First-principles data

## Ta2Si3C5 (R3m)
MACE-MPA-0 (machine-learned potential) results
single-crystal elastic constant C44: 26.78 GPa
Poisson's ratio (Voigt–Reuss–Hill average): 0.346
vL (polycrystal): 5.797 km s⁻¹
transverse wave speed cT in a polycrystalline solid: 2.815 km s⁻¹
Debye temperature from elastic constants: 410.2 K

## NbSi4C5 (R3m)
PET-MAD-S 1.6 (machine-learned potential) results
single-crystal elastic constant C44: 87.25 GPa
Poisson's ratio (Voigt–Reuss–Hill average): 0.236
vL (polycrystal): 9.781 km s⁻¹
transverse wave speed cT in a polycrystalline solid: 5.747 km s⁻¹
Debye temperature from elastic constants: 850.2 K

## YSc2AlN4 (I4/mmm)
PET-OMAD-S (machine-learned potential) results
single-crystal elastic constant C44: 131.3 GPa
Poisson's ratio (Voigt–Reuss–Hill average): 0.220
vL (polycrystal): 8.863 km s⁻¹
transverse wave speed cT in a polycrystalline solid: 5.308 km s⁻¹
Debye temperature from elastic constants: 776.9 K

## TiMoN2 (P3m1)
PET-OMat-S (machine-learned potential) results
single-crystal elastic constant C44: 2.76 GPa
Poisson's ratio (Voigt–Reuss–Hill average): 0.458